Formula  Space group  System  Method  E_vac − EF [eV]
GaSi64 (100)  P-43m  outermost layer Si (out of 8 Si), subsurface 8 Si, 8 Si, 8 Si, 8 Si, 8 Si and 8 Si  r2SCAN meta-GGA  4.82
B4Ni5Pr2 (001)  C2/m  outermost layer Pr, subsurface B  r2SCAN meta-GGA  1.86
Zr2CoH5  P4/ncc  (001) surface, ending in 4 H over Co  r2SCAN meta-GGA  4.46
Pd5SnSi  P4/mmm  (100) surface, ending in half a plane of Pd2Sn over Pd3Si  r2SCAN meta-GGA  4.45
Nb3P (101)  I-4  outermost layer half a plane of Nb, subsurface NbP  r2SCAN meta-GGA  3.54
As2YZr (0001)  R-3m  outermost layer half a plane of Y, subsurface As  r2SCAN meta-GGA  2.66
SmRh3C  Pm-3m  (100) surface, ending in SmRh over Rh2C  r2SCAN meta-GGA  3.43
BaIn9Ir2 (10-10)  P6/mmm  outermost layer half a plane of BaIn, subsurface 2 In  r2SCAN meta-GGA  3.29
NiPdSi (0001)  P-62m  outermost layer Pd3Si, subsurface Ni3Si2  r2SCAN meta-GGA  4.74
Zr2InN  R-3m  (10-14) surface, ending in Zr over InN  r2SCAN meta-GGA  3.53
Sr3Al2Ge2  Immm  (013) surface, ending in Sr over Al  r2SCAN meta-GGA  2.24
B2Co3Y (0001)  P6/mmm  outermost layer half a plane of Co, subsurface YB2  r2SCAN meta-GGA  3.92